Computed values

SevenNet-0 (machine-learned potential) gives hexagonal Nb$_2$TaHfC$_4$ (No. 187) (-2.25% uniaxial strain along [0001], other dimensions held) an energy difference ΔE with respect to the unstrained lattice of 14.04 meV atom⁻¹ and a uniaxial normal stress (compression negative) of -15.36 GPa. PET-OMat-S (machine-learned potential) gives CdZnV2O7 (C2) (+1.5% biaxial strain in the (001) plane) an energy difference ΔE with respect to the unstrained lattice of 1.670 meV atom⁻¹ and a half-trace of the in-plane stress tensor (compression negative) of 1.307 GPa. PET-OMat-S (machine-learned potential) gives monoclinic Sn$_2$GeSi (No. 8) (+0.8% uniaxial strain along [100]) an energy difference ΔE with respect to the unstrained lattice of 0.471 meV atom⁻¹ and a uniaxial normal stress (compression negative) of 0.654 GPa. rigid-ion Morse (force field) gives BaSrTi2O6 (P4/mmm) (+1% uniaxial strain along [001]) an energy difference ΔE with respect to the unstrained lattice of 0.546 meV atom⁻¹ and a uniaxial normal stress (compression negative) of 1.412 GPa. PBE predicts that rhombohedral Ge$_3$Si$_2$ (No. 160) (-2.4% biaxial strain in the (0001) plane) has an energy difference ΔE with respect to the unstrained lattice of 15.37 meV atom⁻¹ and a half-trace of the in-plane stress tensor (compression negative) of -4.693 GPa. r²SCAN gives SrPbTi2O6 (Imm2) (+1.5% uniaxial strain along [001]) an energy difference ΔE with respect to the unstrained lattice of 1.279 meV atom⁻¹ and a uniaxial normal stress (compression negative) of 2.174 GPa. rigid-ion Morse (force field) predicts that cubic dimagnesium silicate (No. 227) (-2.4% uniaxial strain along [110], other dimensions held) has an energy difference ΔE with respect to the unstrained lattice of 5.871 meV atom⁻¹ and a uniaxial normal stress (compression negative) of -8.335 GPa. PBEsol gives sinoite (disilicon dinitride oxide) (-3% biaxial strain in the (010) plane) an energy difference ΔE with respect to the unstrained lattice of 21.75 meV atom⁻¹ and a half-trace of the in-plane stress tensor (compression negative) of -9.434 GPa. SevenNet-0 (machine-learned potential) gives monoclinic Au$_2$Pt$_3$Ag (No. 5) (+0.8% biaxial strain in the (001) plane) an energy difference ΔE with respect to the unstrained lattice of 1.211 meV atom⁻¹ and a half-trace of the in-plane stress tensor (compression negative) of 1.413 GPa. GFN1-xTB (tight binding) predicts that hexagonal Ni$_6$ZrSi$_6$ (No. 191) (+1.5% uniaxial strain along [0001]) has an energy difference ΔE with respect to the unstrained lattice of 2.185 meV atom⁻¹ and a uniaxial normal stress (compression negative) of 2.736 GPa. MEAM (force field) gives Fe7Co (P2/m) (-3% uniaxial strain along [010]) an energy difference ΔE with respect to the unstrained lattice of 7.703 meV atom⁻¹ and a uniaxial normal stress (compression negative) of -6.836 GPa. CHGNet 0.3.0+D3(BJ) (machine-learned potential) gives trigonal AlSc$_2$N$_3$ (No. 164) (-1.6% uniaxial strain along [0001]) an energy difference ΔE with respect to the unstrained lattice of 2.259 meV atom⁻¹ and a uniaxial normal stress (compression negative) of -4.313 GPa.